vanadium on W's site in free-standing monolayer WSi2N4 by r2SCAN+rVV10 (remark: such values missed their lab check) -> transition level above valence band (0/-1) 0.52 eV, transition level below conduction band (0/-1) 1.72 eV, transition level relative to the vacuum level (0/-1) -4.70 eV